{"formula": "amorphous InGaZnO4 of low density (5.24 g/cm³)", "case": "O atom (bonded to 1 In, 2 Ga and 1 Zn; 2.86 Å from the defect) at interstitial H (charge -1; as H on metal; nearest metals In at 1.8 Å, Zn at 2.7 Å, Zn at 2.7 Å, Ga at 2.9 Å and Ga at 3.3 Å)", "xc": "r2SCAN", "remark": "such values missed their lab check; a learned potential made the glass; usually not the lowest form at this charge", "¹⁷O C_Q [MHz]": 3.88, "electric field gradient asymmetry parameter": 0.65}